{"compound": "V2AlC(10-10) [P6_3/mmc]/SrTiN2(001) [P4/nmm] interface", "method": "r2SCAN+rVV10", "remark": "this method failed a lab check: work of separation", "work of separation [J/m²]": 1.08}